Computed values

DFT-LDA gives a thallium-for-indium substitution (TlIn) (4-fold site) in MgSnIn4S8 (space group No. 160) (sublattice concentration 1/8) a DOS near EF (about ±0.4 eV) of 0.175 states/eV per atom. PET-OMAD-S (machine-learned potential) gives MoW2Ge3Si3 (space group No. 38) a vt (polycrystal) of 3.869 km s⁻¹ and a Debye temperature from elastic constants of 526.0 K. SevenNet-l3i5 (machine-learned potential) gives a neutral hydrogen-site vacancy (VH) (site 3 of 3) in NaBH3 (space group No. 2) (60-atom simulation cell, with respect to the elemental phases) a formation enthalpy of 1.49 eV. HSE06 hybrid DFT predicts that a TiAgAl2(110) slab (space group No. 99) (slab thickness = 10.5 Å) has a calculated band gap of 0.00 eV. r2SCAN meta-GGA gives a germanium-for-phosphorus substitution (GeP) (next to 2 Al and 2 In) in In5Al3P2As6 (space group No. 8) (sublattice concentration 1/4) an a of 27.48 angstrom, a lattice parameter b of 4.178 angstrom, a length of lattice vector c of 7.205 angstrom, an average nearest-neighbor distance at the 4-coordinate dopant site of 2.550 angstrom and a volume change per atom of 0.873 %. r2SCAN meta-GGA predicts that the (110) surface of BeGeSb2 (space group I-42d) (4.1 Å film) has a surface energy of 0.63 J/m². DFT (PBEsol) gives In substituting for Mg in Mg3Pt3Al2 (space group P63/mcm) (1 in 12) a DOS near EF (about ±0.4 eV) of 0.346 states/eV per atom. HSE06+D3(BJ) gives a bismuth-for-tellurium substitution (BiTe) in Hf3S3Se2Te (space group No. 156) (sublattice concentration 1/4) a substitutional energy of 1.55 eV. r2SCAN meta-GGA gives a Hf2PdAu3(110) slab (space group No. 99) (slab thickness = 7.4 Å) a DOS near EF (about ±0.2 eV) of 0.521 states/eV per atom. HSE06 hybrid DFT gives a tungsten-for-aluminum substitution (WAl) in Ti2AlC MAX phase (sublattice concentration 1/8) a substitutional energy of 2.97 eV. DFT-LDA predicts that In2Ga3PAs4 (space group No. 44) (remark: doubtful: it includes the strain energy of another functional's geometry) has a formation enthalpy of -0.28 eV/atom. MGGAC predicts that a PdAuSn6Sb2(100) slab (space group No. 5) (slab thickness = 17.4 Å) (remark: doubtful: the cells may differ in a second way, such as a distortion that only some of them made, so their differences needn't come from the stated change) has an E_vac − EF of 4.55 eV. HSE06 hybrid DFT gives a neutral strontium-on-aluminum antisite (SrAl) in SrLa2AlO (space group No. 123) (30 atoms/cell) a DOS near EF (about ±0.4 eV) of 0.552 states/eV per atom. r2SCAN meta-GGA gives a neutral chlorine interstitial (Cl_i) in NaCl (32 atoms/cell) a largest atomic shift in the host crystal of 1.191 angstrom. r2SCAN meta-GGA gives Ru6CoRhAl8 (space group No. 65) a density ρ of 7.843 g/cm³, an average nearest-neighbor distance of 2.548 angstrom, an a of 5.919 angstrom, a lattice parameter b of 11.90 angstrom, a length of lattice vector c of 5.916 angstrom and a mean interatomic distance between cobalt and its 8 nearest neighbouring atoms of 2.536 angstrom. rev-vdW-DF2 gives a Mg4ZnIn5(001) slab (space group No. 2) (slab thickness = 13.5 Å) an E_vac − EF of 4.00 eV.